Simulation summary

crystal; functional; remark; d_min(adatom–Cu) at the lowest-energy adsorption site [Å]; had at the global-minimum site (zero at the clean surface's outermost atom) [Å]; QTAIM (Bader) charge at the minimum-energy site [e]; absolute Hirshfeld spin moment of the adatom at its most stable site [μ_B]
isolated Ta adatom on Cu(100) under 1.5% biaxial tensile strain; r2SCAN+rVV10; functionals disagree on its spin; 2.45; 1.58; 0.68; 1.30